Simulation summary

compound; space group; case; functional; V/N [Å³ per atom]
AlB3SbAs3; Pm; -; HSE06 hybrid DFT; 17
ordered InP0.8Sb0.2; #44; -3.6% isotropic strain within the (100) plane; r²SCAN+D3(BJ)-ATM+SOC; 26
MgLa3Y2; P4/mmm; -; optB88-vdW; 33
Pb4MgS5; R-3m; -; MACE-MPA-0 (machine-learned potential); 25